Calculated properties

[r²SCAN] Ba₄NiSbO₈ (P2/m, No. 10), Lu dopant on a Ba site (Lu_Ba) (site 2 of 2), 1 in 8: net spin moment of the cell = 3 μB, largest spin moment on one atom = 1.375 μB
[r²SCAN] AgNiTe₂ (R-3m, No. 166), Co dopant on an Ag site (Co_Ag), 1 in 7: lattice constant a = 3.829 Å, lattice constant c = 20.48 Å, mean distance from the doped site to its 6 nearest neighbours = 2.577 Å, change in volume per atom = -0.032 %
[LDA] Sc₃Se₂S (Immm, No. 71), (001)-oriented surface, 17.1 Å film (remark: doubtful: it includes the strain energy of another functional's geometry): surface energy = 0.93 J/m²
[HSE06] LaZnIn (P6₃mc, No. 186), Ge dopant on an In site (Ge_In), 1 in 8 (remark: doubtful: it includes the strain energy of another functional's geometry): substitution energy = -0.16 eV
[r²SCAN] Ba3EuH4Cl4 (I4mm): net moment = 0.58 μB per atom
[DD-PBE0] La₂YLu₃O₉ (P3m1, No. 156): calculated widest gap near the Fermi level = 5.997 eV, calculated gap between filled and empty levels = 5.997 eV
[optB86b-vdW] NbRh2Pt (P4/mmm), neutral Pt vacancy, 32-atom cell: density of states within about 0.4 eV of the Fermi level = 0.614 states/eV per atom
[LDA] Sc₂Bi₂Sb₂Te₉, neutral Sb-on-Sc antisite defect (Sb_Sc) (site 1 of 2) in a sheet, 30-atom cell (remark: doubtful): ionization potential = 5.46 eV
[MS2] W₃MoSe₅Te₃ (P1, No. 1), neutral W vacancy (V_W) (next to 3 Se and 3 Te), 24-atom cell, from the pure elements (remark: doubtful: it includes the strain energy of another functional's geometry): defect formation energy = 3.44 eV
[PET-OMat-S (machine-learned potential)] K₂OsRuO₆ (R-3m, No. 166): volume = 12.1 Å³ per atom
[r2SCAN+rVV10] Ta₂NbRh₂Co₇ (P4mm, No. 99): density of states within about 0.4 eV of the Fermi level = 0.780 states/eV per atom
[r2SCAN+rVV10] Mg₂SiO₄ (P-3m1, No. 164), Cu dopant on a Mg site (Cu_Mg) (site 2 of 2), 1 in 12: net spin moment of the cell = 1 μB, largest spin moment on one atom = 0.697 μB
[r2SCAN+SOC] Au3Ag2In3 (C2/m), Mg substituting for In (next to 4 Ag and 6 Au), 1 in 9 (remark: doubtful: it includes the strain energy of another functional's geometry): substitution energy = -0.75 eV
[r²SCAN] Ca2LaY (P4mm), (110) surface, 7.9 Å film: work function = 2.80 eV
[r²SCAN] NbMo15 (Pm-3m): lattice constant a = 6.316 Å
[BLYP] Ga₂BAs₂Sb (Imm2, No. 44): calculated band gap = 0.62 eV
[LDA] Cd₅S₂SeTe₂ (Cm, No. 8): calculated smallest direct gap = 0.207 eV
[SOGGA] Ti6Sn2O (P-3m1): calculated band gap = 0.00 eV
[r²SCAN] La₈As₃NS₃ (R-3m, No. 166): density = 5.657 g/cm³, mean distance to the nearest neighbour = 2.849 Å, lattice constant a = 8.448 Å, lattice constant c = 20.61 Å, mean distance from As to its 6 nearest neighbours = 3.007 Å
[WC] SrRhSn (P4/nmm), (100) surface, 11.2 Å film: work function = 3.10 eV
[r²SCAN] Cd₂Zn₄S₃Se₃ (P3m1, No. 156), neutral Zn self-interstitial (Znᵢ), 48-atom cell: calculated gap between filled and empty levels = 0.000 eV, calculated widest gap near the Fermi level = 0.245 eV
[OFR2] alpha-FeSi₂, Sb dopant on a Si site (Sb_Si), 1 in 36: density of states within about 0.4 eV of the Fermi level = 0.454 states/eV per atom
[r2SCAN+SOC] SrCuPtGe2 (I-4m2), (100) surface, 6.4 Å film: work function = 3.71 eV
[PBEsol+D3] ordered Ba₀.₂Ca₀.₈Te (C2/m, No. 12) (remark: doubtful): mean electron mass = 0.32 electron masses
[PBEsol] SnSi4Ge5 (R3m), neutral Li interstitial, 30-atom cell, from the pure elements (remark: doubtful: it relaxed to a cell whose proportions differ from the given one's by over 8%): defect formation energy = 0.01 eV
[rev-vdW-DF2] HfZr₂TiS₈ (P2, No. 3), freestanding sheet, 2 layers: electron affinity = 5.73 eV
[PET-OMat-S (machine-learned potential)] Ga₈Te₄SeS₃ (Pm, No. 6), P dopant on a Te site (P_Te) (site 4 of 4), 1 in 8 (remark: doubtful: it includes the strain energy of another functional's geometry): substitution energy = 0.82 eV
[r²SCAN] Ba₄Ir₂O₉ (P-3m1, No. 164): volume = 16.0 Å³ per atom
[LDA] MgZr₂ (C2/m, No. 12) (remark: doubtful: it includes the strain energy of another functional's geometry): energy of formation = 0.07 eV per atom
[r2SCAN+SOC] CaLa₆Te₈ (I4/mmm, No. 139), neutral Ca-on-La antisite defect (Ca_La), 30-atom cell, from the pure elements (remark: doubtful: it includes the strain energy of another functional's geometry): defect formation energy = 0.02 eV
[r2SCAN+rVV10] VFe₂C (Pna2₁, No. 33) (remark: doubtful): energy of formation = -0.08 eV per atom
[PBEsol] CaPt₂AlSi (P4/nmm, No. 129), (100)-oriented surface, 8.3 Å film: work function = 4.01 eV